Calculated properties

With r2SCAN+rVV10, we obtain for SrSn2S3 in Imm2 a shear modulus of 25 GPa and a Young's modulus of 62 GPa.

Calculations on tetragonal BiIn2Te4 in #87 with r2SCAN+rVV10 yield a shear modulus of 14 GPa and a Young's modulus of 33 GPa.

Calculations on cubic dilithium sulfide with DFT (r2SCAN) yield a shear modulus of 35 GPa and a Young's modulus of 83 GPa.

With r2SCAN+rVV10, we obtain for W2Se3S in P63/mmc a shear modulus of 39 GPa and a Young's modulus of 93 GPa.

Calculations on tetragonal Rb2(OH)I in #99 with r2SCAN+rVV10 yield a shear modulus of 9 GPa and a Young's modulus of 21 GPa.

Calculations on trigonal LiRu7Rh4 in #156 with DFT (PBEsol) yield a shear modulus of 123 GPa and a Young's modulus of 316 GPa.

Calculations on orthorhombic Ni6CrO8 in #65 with r2SCAN+U+rVV10 yield a shear modulus of 101 GPa and a Young's modulus of 257 GPa.

With r2SCAN+U, we obtain for rhombohedral Nb3V2O6 in #146 a shear modulus of 87 GPa and a Young's modulus of 221 GPa.

With DFT (r2SCAN), we obtain for NaCa2 in P-3m1 a shear modulus of 7 GPa and a Young's modulus of 18 GPa.

Calculations on Re8CuAl5 in P4mm with DFT (r2SCAN) yield a shear modulus of 139 GPa and a Young's modulus of 352 GPa.

Calculations on tetragonal Zn4Al2Te5 in #141 with r2SCAN+rVV10 yield a shear modulus of 24 GPa and a Young's modulus of 62 GPa.

Calculations on tetragonal Be2Al2CSeS2 in #115 with DFT (r2SCAN) yield a shear modulus of 70 GPa and a Young's modulus of 172 GPa.

Calculations on tetragonal LiGaGeSe4 in #82 with r2SCAN+rVV10 yield a shear modulus of 19 GPa and a Young's modulus of 47 GPa.

Calculations on rhombohedral NiCr2GeO6 in #146 with r2SCAN+U yield a shear modulus of 119 GPa and a Young's modulus of 305 GPa.

Calculations on orthorhombic digallium pentatelluride in #58 with r2SCAN+rVV10 yield a shear modulus of 15 GPa and a Young's modulus of 39 GPa.

With DFT (PBEsol), we obtain for tetragonal Rb2Zn2P2Cl in #139 a shear modulus of 19 GPa and a Young's modulus of 48 GPa.

Calculations on rhombohedral K2Ba2FeNb3O12 in #160 with r2SCAN+U yield a shear modulus of 86 GPa and a Young's modulus of 217 GPa.

With r2SCAN+rVV10, we obtain for InSbTe4 in C2/m a shear modulus of 14 GPa and a Young's modulus of 38 GPa.

With DFT (r2SCAN), we obtain for orthorhombic diboron trioxide in #60 a shear modulus of 171 GPa and a Young's modulus of 380 GPa. As measured, B2O3 (amorphous) has a shear modulus of 7 GPa and a Young's modulus of 17 GPa.

Calculations on hexagonal ScZrTiB6 in #183 with DFT (r2SCAN) yield a shear modulus of 240 GPa and a Young's modulus of 535 GPa.

Calculations on monoclinic ordered Na0.5Li0.5MoO2 in #12 with r2SCAN+U yield a shear modulus of 52 GPa and a Young's modulus of 135 GPa.

With DFT (r2SCAN), we obtain for rock salt barium monosulfide a shear modulus of 26 GPa and a Young's modulus of 65 GPa.

Calculations on Ba4PtBi2 in I-42d with r2SCAN+rVV10 yield a shear modulus of 13 GPa and a Young's modulus of 35 GPa.

With DFT (PBEsol), we obtain for tetragonal Ta2VW2C2 in #139 a shear modulus of 148 GPa and a Young's modulus of 382 GPa.

With DFT (r2SCAN), we obtain for orthorhombic LaBiO2Te in #63 a shear modulus of 37 GPa and a Young's modulus of 95 GPa.

Calculations on RbNaCaI3Br in Pnma with DFT (r2SCAN) yield a shear modulus of 7 GPa and a Young's modulus of 17 GPa.

Calculations on orthorhombic Ti2Ag5B2 in #59 with DFT (r2SCAN) yield a shear modulus of 57 GPa and a Young's modulus of 147 GPa.

With DFT (r2SCAN), we obtain for orthorhombic Sr3SnS in #62 a shear modulus of 19 GPa and a Young's modulus of 48 GPa.

With r2SCAN+rVV10, we obtain for Cs2Cd3Te4 in P42/mcm a shear modulus of 11 GPa and a Young's modulus of 28 GPa.

Calculations on tetragonal Ba2HfO4 in #139 with DFT (r2SCAN) yield a shear modulus of 62 GPa and a Young's modulus of 159 GPa.

Calculations on ullmannite-type BiIrTe with r2SCAN+rVV10 yield a shear modulus of 77 GPa and a Young's modulus of 191 GPa.

With DFT (PBEsol), we obtain for hexagonal Re2OsC in #187 a shear modulus of 273 GPa and a Young's modulus of 675 GPa.